Crystal & Space group & System & Method & Remark & Result \\
\hline
unsupported (101) nanosheet comprising 8 cationic layers of orthorhombic Pca21-HfO2 & - & polar c axis, +3% in-plane biaxial strain, 1 OH⁻ on the P+ face and 1 H⁺ on the P− face per 39 Å² & HSE06 on r2SCAN+rVV10 geometries & not checked against measurements; sensitive to the arrangement of H; the k-mesh can miss a band edge & IP of the P+ surface 7.82 eV; ionization energy of the negative polar surface 5.86 eV; EA (positive polar face) 3.43 eV; electron affinity of the negative polar surface 1.47 eV; calculated E_gap (counting any surface states) 4.4 eV \\
reduced-density amorphous InGaZnO4 (ρ = 4.75 g cm⁻³) & - & Ga atom (bonded to 4 O; 3.43 Å from the defect) at interstitial H (charge -1; as a hydroxyl; nearest metals Ga at 2.5 Å, Zn at 2.7 Å, In at 2.8 Å, In at 3.1 Å and In at 3.1 Å) & LAK on r2SCAN geometries & such values missed their lab check; a learned potential made the glass; metals trap two of the electrons, and in HSE06 such forms are almost never as stable as charge +1; includes a lasting rearrangement of the glass & quadrupole interaction constant C_Q of the ⁷¹Ga nucleus -23.2 MHz \\
gaseous ZnEt2(NH3)⁻ & - & doublet, in loosely held pieces, anion of: amminediethylzinc & ωB97X-D3(BJ) & more diffuse functions might bind the anion more; the ion is at best metastable & vibrational zero-point energy 4.436 eV \\
α-quartz SiO2 & P3221 & Tc on Si's site, charge +2, spin 1/2, about C2 symmetry, nucleus: Si with 4 O at 1.60 to 1.64 Å, 4.39 Å from the atom with the most spin, mean of 2 alike & hybrid DFT (HSE06) & the isotropic part lacks core polarization & isotropic HFCC of ²⁹Si -0.19 MHz; A_dip(²⁹Si) (A∥ = A_iso + 2A_dip) -0.18 MHz \\
GaN (wurtzite), La content 8.33% of cation sites & - & (0001) film, biaxial strain ε = +2%, one Ga44La4N48 quasirandom cell, lowest-lying unconstrained +P to −P path found, 48 f.u. & HSE06 on r2SCAN+rVV10 geometries & not checked against measurements & ferroelectric switching barrier 75.9 meV per formula unit \\
SiCl4 adsorbed on Mo(110), with half a layer of O in threefold hollows (2×1) & - & coverage 0.89 per nm², intact & r2SCAN+rVV10 & at best metastable, as a reacted form is lower in r2SCAN+rVV10 & slab deformation energy 0.00 eV; deformation energy of the adsorbate 0.01 eV; interaction energy between the distorted adsorbate and distorted surface -0.56 eV; dispersion component of the adsorption energy from the nonlocal correlation functional -0.42 eV; zero-point energy change upon adsorption (ΔZPE) 0.01 eV; highest harmonic wavenumber of the adsorbate 621 cm-1 \\
GaN in the zinc blende structure with magnesium occupying 8.33% of the cation sites and oxygen 8.33% of the anion sites & - & zero stress, one Ga44Mg4N44O4 special quasirandom structure (SQS) & r2SCAN+rVV10 & - & effective coordination number of gallium 4.0; average first-shell bond length of Ga 1.942 angstrom; effective coordination number of magnesium 4.0; average first-shell bond length of Mg 2.020 angstrom; effective coordination number of oxygen 4.0; average first-shell bond length of O 1.991 angstrom \\
the reaction CH2CH2OH* → CH2CHOH* + H* on Ir(111) & - & - & rev-vdW-DF2 & this method missed its lab check & forward barrier E_a,fwd, referenced to the adsorbed reactant 0.60 eV \\